First-principles data

1. GaN, boron–manganese complex (B_Ga–Mn_Ga), charge -1, spin 5/2, about C1 symmetry, nucleus: Ga with 4 N at 1.90 to 1.97 Å, 3.2 Å from the atom with the most spin: HSE06 hybrid DFT (remark: the isotropic part lacks core polarization) smallest-magnitude principal value of the ⁶⁹Ga hyperfine tensor 7.07 MHz, ⁶⁹Ga A-tensor eigenvalue of intermediate magnitude 7.91 MHz, gallium-69 hyperfine parameter along the principal axis of strongest coupling 9.12 MHz